We ran DFT-PBEsol on BaNb2O6 (barium niobium oxide) (space group C2/m) and found that its static relative permittivity is 17. As measured, BaNb2O6 (orthorhombic) has a static permittivity of 30 (ceramic, microwave frequency).